When Bi2Pd3Sb (#63) is calculated with r²SCAN, the ε1 at 633 nm is -17 and the Im(ε) at 633 nm is 14.
We ran r²SCAN on La2Ni2Ga (Cmmm) and found that its ε1 at 633 nm is -3.0 and its Im(ε) at 633 nm is 22.
When RhSc3Si3 (#12) is calculated with r²SCAN, the ε1 at 633 nm is 4.7 and the Im(ε) at 633 nm is 14.
We ran r²SCAN on La5Ru3Zn2 (I213) and found that its ε1 at 633 nm is 3.1 and its Im(ε) at 633 nm is 26.
When CuCoSb2 (#164) is calculated with r²SCAN, the ε1 at 633 nm is -5.0 and the Im(ε) at 633 nm is 21.
When Zn4Ag2Ti (#65) is calculated with r²SCAN, the ε1 at 633 nm is -7.6 and the Im(ε) at 633 nm is 35.
We ran r²SCAN on CaPtZn2 (Pnma) and found that its ε1 at 633 nm is -5.7 and its Im(ε) at 633 nm is 16.
When Pd7W (#139) is calculated with r²SCAN, the ε1 at 633 nm is -13 and the Im(ε) at 633 nm is 30.
When Y2Pt6B (R-3m) is calculated with r²SCAN, the ε1 at 633 nm is 11 and the Im(ε) at 633 nm is 30.
When AuLa4AsSe2 (#10) is calculated with r2SCAN+rVV10, the ε1 at 633 nm is 1.3 and the Im(ε) at 633 nm is 3.6.
We ran r²SCAN on PbPtLuLi (#216) and found that its ε1 at 633 nm is 20 and its Im(ε) at 633 nm is 20.
When Sr2Zn4Ge3Bi (P-4m2) is calculated with r²SCAN, the ε1 at 633 nm is 11 and the Im(ε) at 633 nm is 22.
When In6Sr5 (#187) is calculated with r²SCAN, the ε1 at 633 nm is -5.2 and the Im(ε) at 633 nm is 17.
We ran r²SCAN on CuPtCo (#129) and found that its ε1 at 633 nm is -13 and its Im(ε) at 633 nm is 23.
We ran r²SCAN on AlNi2Nd2 (#71) and found that its ε1 at 633 nm is -2.3 and its Im(ε) at 633 nm is 23.
When La2PtGe3 (Fmmm) is calculated with r²SCAN, the ε1 at 633 nm is 3.2 and the Im(ε) at 633 nm is 16.